an SnS-type monolayer of SnGeSe2 (Ge and Se above, Sn and Se below), in a form with the polar displacement turned along the zigzag axis, on the polar form's lattice by DFT (LDA) (remark: not checked against measurements) -> relative energy E_rel with the polar configuration as reference 29.10 meV per 4-atom cell
RuSi (ruthenium monosilicide) (space group Pm3̄m), Br trapped at a vacancy of Si, Br adjacent to 8 Ru and 6 Si by DFT-r2SCAN -> q_Bader(Br) -0.28 e, V_Bader(Br) 14.2 Å^3
amorphous oxide with a metal composition of In:Ga:Zn = 3:1:1, O atom (bonded to 3 In and 1 Ga at 1.89 to 2.40 Å), melt-quench model no. 6, without defects by DFT-r2SCAN (remark: such values missed their lab check; a learned potential made the glass) -> ¹⁷O C_Q -3.15 MHz, EFG asymmetry parameter η 0.76
gas-phase dissociative electron attachment e⁻ + W(CO)5(NMe3) → W(CO)5⁻ + NMe3 by B2GP-PLYP-D3(BJ)//ωB97X-D3(BJ) (remark: not checked against measurements) -> thermodynamic energy threshold E_thr at 0 K -0.39 eV